Calculations on the etch step (*Ge)2(*SiH)GeF + HF(g) + H2O(g) → (*Ge)2GeF2 + *SiH2 + H2O(g) (HF breaking the Ge-Si dimer bond, with H2O as the proton's relay) on Si0.5Ge0.5(100)-2×1 capped with one H per dimer atom (cell area 1.22 nm²) with r2SCAN+rVV10 (remark: one random arrangement of the alloy) yield a lower bound on the imaginary frequency of the first-order saddle point of 204 cm⁻¹.